Simulation summary

With DFT-HSE06, we obtain for TaZr2SiC4 (P3m1, no. 156) (4.5 GPa) a mean density of states in a window of roughly ±0.2 eV centred on EF of 0.392 states/eV per atom. Calculations on Mg2ZnO3 (P-6m2, no. 187) (-1% biaxial strain parallel to (0001)) with PET-OMAD-S (machine-learned potential) yield a strain energy of 1.780 meV atom⁻¹ and a mean in-plane stress σ∥ (positive = tensile) of -2.619 GPa.